Task: estimate the DFT-r2SCAN result for orthorhombic SrCa2Rh6P6 (Immm, no. 71).
Answer: B0 97 GPa

Q: What does DFT-r2SCAN give for LaRh3B2 (P6/mmm)?
A: The net magnetic moment μ is 0.00 μB per atom.

Task: estimate the DFT-r2SCAN result for triclinic KGeH2 (P1, no. 1).
Answer: net magnetic moment μ 0.00 μB per atom

Q: What does DFT-HSE06 give for Sc2Se2S (C2/m)?
A: The computed minimum vertical gap between the valence and conduction bands is 2.33 eV and the computed band gap with SOC is 1.33 eV.